PBEsol gives Ga5P2Sb3 (010) in Imm2, No. 44 (d_slab = 10.3 Å) an ionization potential of 4.7 eV. PBEsol gives Ag5Te2Se (110) in C2/c, No. 15 (d_slab = 8.7 Å) an ionization potential of 5.3 eV. PBEsol predicts that In2GaAs2Sb (100) in I-4m2, No. 119 (d_slab = 6.4 Å) has an ionization potential of 4.5 eV. PBEsol predicts that Li2RaSnSe4 (100) in I-42m, No. 121 (d_slab = 7.1 Å) has an ionization potential of 6.0 eV. PBEsol gives GaInAs2 (110) in Pmc2_1, No. 26 (d_slab = 7.2 Å) an ionization potential of 5.0 eV. PBEsol predicts that the (001) surface of ZnVO3 in Pnma (7.5 Å film) has an ionization potential of 4.6 eV. LDA predicts that Cs2In2As2O (010) in C2/m, No. 12 (d_slab = 10.8 Å) has an ionization potential of 4.0 eV. rMS-RPBEl gives Rh2WO6 (001) in P4_2/mnm, No. 136 (d_slab = 18.0 Å) an ionization potential of 3.9 eV.